First-principles data

(11-20)-oriented ScInO3 surface (R-3), film thickness 10.7 Å by r2SCAN meta-GGA => VBM depth below vacuum 6.8 eV
Ga2SeS, sheet by r²SCAN+D3(BJ) (remark: doubtful) => VBM depth below vacuum 6.2 eV
AgAlSSe (Cc), (010) surface, 12.2 Å film by DFT (PBEsol) => VBM depth below vacuum 5.8 eV
(10-10)-oriented w-BN surface, film thickness 4.4 Å by DFT-LDA => VBM depth below vacuum 6.1 eV